* elemental silicon, substitutional Pt impurity (Pt_{Si}), charge +1, spin 1/2, about C3v symmetry, nucleus: Si with 4 Si at 2.35 to 2.36 Å, 5.88 Å from the atom with the most spin, mean of 3 alike: DFT-HSE06 (remark: the isotropic part lacks core polarization) ²⁹Si HFC A_xx (principal value of smallest magnitude) -3.15 MHz, ²⁹Si A-tensor principal component of second-largest magnitude -3.30 MHz, silicon-29 hyperfine interaction along the principal axis of strongest coupling -7.33 MHz
* ruthenium monoaluminide in No. 221, S interstitial (S_{i}), S incorporated from H2S with loss of H2, at its preferred site coordinated to 2 Al and 4 Ru: r2SCAN+rVV10 on rescaled r2SCAN geometries (remark: not checked against measurements) solution energy without ZPE correction 2.88 eV, energy of dissolution (r2SCAN ZPVE included) 2.83 eV
* Ga-Zn-O in the amorphous phase (Ga:Zn at. ratio 1:1), O atom (bonded to 2 Ga and 1 Zn; 2.94 Å from the defect) at interstitial H (charge -1; as H on metal; nearest metals Zn at 1.7 Å, Zn at 1.9 Å, Ga at 2.4 Å, Ga at 3.2 Å and Zn at 3.3 Å): HSE06 on r2SCAN geometries (remark: such values missed their lab check; a learned potential made the glass; usually not the lowest form at this charge) C_Q(¹⁷O) 4.99 MHz
* rearranged form of bare C54-TiSi2(001), after adsorbing 5.1 Cl per nm², surface area of 1.57 nm² per cell: r2SCAN+rVV10 (remark: a rebuilt layer, which a real surface needn't reach) Φ 5.88 eV, Φ(modified) − Φ(unmodified) 1.38 eV
* amorphous In-Ga-Zn-O (In:Ga:Zn = 3:1:2), In atom (bonded to 6 O; 3.60 Å from the defect) at interstitial H (charge -1; as H on metal; nearest metals Zn at 1.7 Å, Zn at 1.7 Å, In at 3.0 Å, In at 3.2 Å and Ga at 3.3 Å): DFT-r2SCAN (remark: not checked against measurements; a learned potential made the glass; the structure isn't a minimum in HSE06; usually not the lowest form at this charge; includes a lasting rearrangement of the glass; without the cell's charged background, about 0.2 eV higher per unit of positive charge; with the core hole its sign may differ) In 1s XPS binding energy shift (initial-state approximation) referenced to the mean of all In sites in the defect-free film -0.70 eV, initial-state chemical shift of the In 1s XPS binding energy from the same atom's defect-free value -0.21 eV
* Pca2₁ ZrO2 with 3.12% Te on the cation sites, zero stress, one Zr31TeO64 SQS supercell, coherent switching, oxygen moving across the cation planes, Pbcm pathway: r2SCAN+rVV10 cell volume per cation at the saddle point 33.29 Å3, calculated band-gap energy (at the transition state) 3.6 eV
* gaseous SiH2I⁺, cation of: iodosilyl radical: ωB97M-V//ωB97X-D3(BJ) spin multiplicity of the lowest electronic state 1
* H:InP(001)-2×2, neutral Ge atom on In's site, a single H on every dimer, surface cell of 1.39 nm²: r2SCAN+rVV10 (remark: this method missed its lab check) segregation energy from the tenth atomic layer to the second atomic layer (negative if favourable) -0.40 eV, segregation energy from the tenth atomic layer to the fourth atomic layer (negative if favourable) -0.24 eV, segregation energy from the tenth atomic layer to the sixth atomic layer (negative if favourable) -0.06 eV, segregation energy from the tenth atomic layer to the eighth atomic layer (negative if favourable) -0.02 eV
* electron ionization of gaseous La(SH)3 with neutral loss of La(SH)2 to leave SH⁺ and 2 free electrons: ωB97M-V//ωB97X-D3(BJ) (remark: not checked against measurements) thermochemical reaction threshold ΔE(0 K) 14.54 eV
* the gas-phase dissociative ionization e⁻ + AsFBr → AsF⁺ + Br + 2 e⁻: r2SCAN-D4//ωB97X-D3(BJ) (remark: not checked against measurements) thermochemical reaction threshold ΔE(0 K) 12.34 eV
* bare W(110), tetrakis(tert-butoxo)hafnium adsorbed on a full inhibitor layer of acetic acid (bound by AcOH → C2H3O2* + ½ H2; 7.4 per nm²), 1.48 nm² cell: transition-state theory on optB88-vdW//r2SCAN+rVV10 (remark: not checked against measurements; with estimated vibrations) log10 k_des (k_des in s⁻¹) for desorption of the intact molecule at 150 °C 10.0, log10 k_des (k_des in s⁻¹) for desorption of the intact molecule at 250 °C 12.1
* tellurium-doped HfO2, antipolar orthorhombic phase (Pbca), dopant concentration 12.5% of cation sites, stress-free, Hf28Te4O64 SQS supercell, one configuration: DFT-r2SCAN (remark: not checked against measurements) energy relative to the polar orthorhombic Pca2_1 phase 10.8 meV per formula unit
* dissociation step *Al(CH2CHCH2)Cl → *AlCl + *CH2CHCH2 on the (110) facet of CoAl terminated by both Al and Co: optB88-vdW//rev-vdW-DF2 (remark: this method puts whole depositions too far uphill) reaction energy relative to isolated adsorbed species, without coadsorbate interactions -0.26 eV
* amorphous SiO2 bearing 4.1 OH groups per square nanometer, Ga atom (in a molecule with no bond to the surface; bonded to 3 C) of intact adsorbed GaMe3, 0.69 nm⁻² coverage: HSE06 ΔSCF on r2SCAN+rVV10 geometries (remark: not checked against measurements; one small patch, and a learned potential made the glass; the surface is metastable, as it has a lower form) shift in gallium 2p3/2 core-electron binding energy (ΔCEBE) from Ga bonded to 3 C in the free Ga(CH₃)₃ molecule -0.92 eV
* amorphous In-Ga-Zn-O (In:Ga:Zn = 2:1:1), Zn atom (bonded to 5 O; to 4 O without the defect; 3.00 Å from the defect) at an O vacancy holding one H (charge -1; as H on metal; the missing O was bonded to 3 In and 1 Zn; nearest metals Ga at 1.6 Å, In at 1.7 Å, In at 2.4 Å, Zn at 3.0 Å and In at 3.6 Å): LAK on r2SCAN geometries (remark: such values missed their lab check; a learned potential made the glass; metals trap two of the electrons, and in HSE06 such forms are almost never as stable as charge +1) zinc-67 quadrupolar coupling C_Q -10.2 MHz
* the gas-phase reaction CH3CH(OH)CH2NCH2 → CH3CHCHNCH2 + H2O: optB88-vdW//PBE0-D3(BJ) (remark: not checked against measurements) heat of reaction, ΔH, at 298 K 31.9 kJ/mol